Calculated properties

Task: estimate the HSEsol result for tetragonal TiV5Mn4 (110) [P4/mmm, tetragonal] (8.1 Å slab) (remark: doubtful: it includes the strain energy of another functional's geometry).
Answer: specific surface energy 3.51 J m-2

Task: estimate the DFT-PBEsol result for cubic RhBiSe (001) [P213, cubic] (6.3 Å slab).
Answer: specific surface energy 0.76 J m-2

Task: estimate the PET-MAD-S 1.6 (machine-learned potential) result for rhombohedral SrHfP2 (11-20) [R3m, rhombohedral] (9.6 Å slab).
Answer: specific surface energy 1.07 J m-2

Q: What does DFT-r2SCAN give for tetragonal Nb5SiAs2 (100) [I4/mcm, tetragonal] (10.0 Å slab)?
A: The specific surface energy is 1.91 J m-2.

Q: What does DFT-r2SCAN give for tetragonal CuGaAl (100) [P4/nmm, tetragonal] (10.2 Å slab)?
A: The specific surface energy is 1.23 J m-2.

Task: estimate the r²SCAN+SOC result for rhombohedral La3P2 (11-20) [R-3m, rhombohedral] (8.3 Å slab) (remark: doubtful: it includes the strain energy of another functional's geometry).
Answer: specific surface energy 0.99 J m-2

Task: estimate the r²SCAN+D3(BJ)-ATM+SOC result for orthorhombic In5As2Sb3 (100) [Imm2, orthorhombic] (9.0 Å slab) (remark: doubtful: it includes the strain energy of another functional's geometry).
Answer: specific surface energy 0.56 J m-2

Task: estimate the DFT-PBEsol result for orthorhombic TiTaMo4 (100) [Cmmm, orthorhombic] (6.7 Å slab).
Answer: specific surface energy 3.06 J m-2

Task: estimate the DFT (LDA) result for the (001) surface of Cr [Pm-3n] (6.2 Å film) (remark: doubtful: it includes the strain energy of another functional's geometry).
Answer: specific surface energy 3.86 J m-2
Measurements on Cr (bcc, Im-3m) find a mean surface energy of 2.2 J/m².

Task: estimate the EAM (force field) result for hexagonal PdAg (11-20) [P-6m2, hexagonal] (5.6 Å slab).
Answer: specific surface energy 1.38 J m-2

Task: estimate the DFT-r2SCAN result for cubic MgZrZn2 (110) [Fm-3m, cubic] (6.9 Å slab).
Answer: specific surface energy 1.34 J m-2

Q: What does DFT-PBEsol give for tetragonal Nb2PdSi2 (100) [P4/mbm, tetragonal] (15.9 Å slab)?
A: The specific surface energy is 2.63 J m-2.

Task: estimate the DFT-r2SCAN result for the (11-20) surface of Pt2NiSi4 [R-3m] (7.5 Å film).
Answer: specific surface energy 1.39 J m-2

Q: What does MEAM (force field) give for rhombohedral TiAlN2 (11-20) [R-3m, rhombohedral] (8.7 Å slab)?
A: The specific surface energy is 2.61 J m-2.

Task: estimate the DFT-PBEsol result for tetragonal YSeF (100) [P4/nmm, tetragonal] (11.5 Å slab).
Answer: specific surface energy 0.84 J m-2

Q: What does PET-MAD-S 1.6 (machine-learned potential) give for orthorhombic B2NP (100) [Pmn21, orthorhombic] (7.2 Å slab)?
A: The specific surface energy is 0.26 J m-2.

Q: What does DFT-PBEsol give for orthorhombic PtSnSe (100) [Pca21, orthorhombic] (6.3 Å slab)?
A: The specific surface energy is 0.91 J m-2.

Q: What does DFT-r2SCAN give for tetragonal Mn2AlSi (110) [P4/mmm, tetragonal] (6.1 Å slab)?
A: The specific surface energy is 1.14 J m-2.

Task: estimate the SevenNet-l3i5 (machine-learned potential) result for trigonal MgBeSe2 (11-20) [P3m1, trigonal] (5.8 Å slab).
Answer: specific surface energy 0.30 J m-2

Q: What does DFT-r2SCAN give for the (001) surface of Sr2Rh3Sb4 [Fmmm] (13.3 Å film)?
A: The specific surface energy is 0.21 J m-2.

Q: What does r²SCAN+D3(BJ) give for the (11-20) surface of K2CuIrH6 [P-3m1] (5.6 Å film)?
A: The specific surface energy is 0.46 J m-2.

Task: estimate the DFT-HSE06 result for orthorhombic FeCo6Ga5 (010) [Cmmm, orthorhombic] (18.1 Å slab) (remark: doubtful: it includes the strain energy of another functional's geometry).
Answer: specific surface energy 1.01 J m-2

Q: What does r²SCAN+D3(BJ) give for CrB-type YGe (110) (15.8 Å slab)?
A: The specific surface energy is 1.85 J m-2.

Task: estimate the AM05 result for tetragonal Ti2TaZn (110) [P4/mmm, tetragonal] (4.5 Å slab) (remark: doubtful: it includes the strain energy of another functional's geometry).
Answer: specific surface energy 2.25 J m-2